Compound, Symmetry, Case, Functional, Remark, Result
a free-standing (010) film of 6 cation layers cut from monoclinic (P21/c) ZrO2, -, "in-plane lattice relaxed, with areas as cut, bare", HSE06 on r2SCAN+rVV10 geometries, not checked against measurements; the k-mesh can miss a band edge, "electron affinity (from the bulk band edge, mean of both faces) 3.58 eV"
gas-phase reaction CH3C(O)OH + cyclo[NHSiH2NHSiH2] → CH3C(O)OSiH2NHSiH2NH2, -, second reactant: a molecular model of a silazane ring of two Si; surface modeled: silicon nitride, ωB97M-V//ωB97X-D3(BJ), -, Eckart tunneling factor at the highest transition state (100 °C) 1; Eckart tunneling factor at the highest transition state (200 °C) 1; Eckart tunneling factor at the highest transition state (300 °C) 1; Eckart tunneling factor at the highest transition state (400 °C) 1
interstitial hydrogen near the interface between amorphous Al2O3 and the underlying amorphous InGaZnO4, -, "5.2 Å into the amorphous Al2O3 from interface 2, bonded to 1 O at charge +1, bonded to 3 Al at charge -1, Fermi level at the VBM of amorphous InGaZnO4, against H2 molecules", hybrid DFT (HSE06), one site in one model; not checked against measurements, formation energy (charge +1) -3.10 eV; formation energy (charge 0) 2.52 eV
α-quartz SiO2, P3221, "Ge on Si's site next to N on O's site, charge +1, spin 1, about C1 symmetry, nucleus: O with 1 Si at 1.63 Å and 1 Ge at 1.70 Å, 2.89 Å from the atom with the most spin", hybrid DFT (HSE06), -, isotropic ¹⁷O hyperfine coupling a 0.30 MHz; axial ¹⁷O hyperfine coupling b (A∥ = a + 2b) -1.96 MHz; quadrupole coupling eQVzz/h of ¹⁷O -7.18 MHz; field-gradient asymmetry η 0.38; net spin on the atom (in its Voronoi cell) 0.021 electrons; net p spin on the atom (in its PAW sphere) 0.019 electrons